DFT-PBEsol gives ordered In0.5Al0.5P0.75Sb0.25 (No. 160) (under biaxial strain of +2% in the (11-20) plane) (remark: without LO-TO splitting) a highest phonon wavenumber at q = 0 (without LO–TO splitting) of 411 cm^-1.
DFT-r2SCAN gives half-Heusler TiPtGe (F-43m) (+1.5% uniaxial strain along [110]) (remark: without LO-TO splitting) a highest phonon wavenumber at q = 0 (without LO–TO splitting) of 249 cm^-1.
DFT-r2SCAN gives ZrTlLiF6 (No. 149) (under biaxial strain of +3% in the (0001) plane) (remark: without LO-TO splitting) a highest phonon wavenumber at q = 0 (without LO–TO splitting) of 568 cm^-1.
DFT-r2SCAN predicts that RhAsSe (No. 198) (at p = 5 GPa) (remark: without LO-TO splitting) has a highest phonon wavenumber at q = 0 (without LO–TO splitting) of 289 cm^-1.
PET-OMat-S (machine-learned potential) predicts that LiPdZr4 (No. 123) (remark: without LO-TO splitting) has a highest phonon wavenumber at q = 0 (without LO–TO splitting) of 351 cm^-1.
DFT-PBEsol predicts that NbRuSi (P-6m2) (+3% biaxial strain in the (10-10) plane) (remark: without LO-TO splitting) has a highest phonon wavenumber at q = 0 (without LO–TO splitting) of 380 cm^-1.
DFT-r2SCAN gives ordered In0.6Ga0.2Al0.2P (No. 160) (constrained to the In3GaAlAs5 lattice) (remark: without LO-TO splitting) a highest phonon wavenumber at q = 0 (without LO–TO splitting) of 397 cm^-1.
DFT-r2SCAN predicts that Al3Rh2Nb (No. 123) (under biaxial strain of +2% in the (001) plane, other dimensions fixed) (remark: without LO-TO splitting) has a highest phonon wavenumber at q = 0 (without LO–TO splitting) of 376 cm^-1.
DFT-r2SCAN gives ordered Ga0.4In0.6As0.6Sb0.4 (No. 44) (remark: without LO-TO splitting) a highest phonon wavenumber at q = 0 (without LO–TO splitting) of 241 cm^-1.
rVV10 predicts that InGaO3 (Cmc21) (-0.75% uniaxial strain along [100]) (remark: without LO-TO splitting) has a highest phonon wavenumber at q = 0 (without LO–TO splitting) of 671 cm^-1.
DFT-r2SCAN predicts that MgSnN2 (I-42d) (remark: without LO-TO splitting) has a highest phonon wavenumber at q = 0 (without LO–TO splitting) of 655 cm^-1.
DFT-r2SCAN predicts that Cu4RhNb (No. 216) (remark: without LO-TO splitting) has a highest phonon wavenumber at q = 0 (without LO–TO splitting) of 388 cm^-1.
DFT-PBEsol gives PdCsO6Br (No. 149) (constrained to the CsPdO6I lattice) (remark: without LO-TO splitting) a highest phonon wavenumber at q = 0 (without LO–TO splitting) of 627 cm^-1.
DFT-PBEsol gives ordered In1.5Ga0.5S3 (No. 146) (remark: without LO-TO splitting) a highest phonon wavenumber at q = 0 (without LO–TO splitting) of 341 cm^-1.
DFT-PBEsol gives BiAgCaSr (No. 216) (remark: without LO-TO splitting) a highest phonon wavenumber at q = 0 (without LO–TO splitting) of 145 cm^-1.
PET-OMAD-S (machine-learned potential) gives La2Ge2Se (No. 166) (at p = 8 GPa) (remark: without LO-TO splitting) a highest phonon wavenumber at q = 0 (without LO–TO splitting) of 239 cm^-1.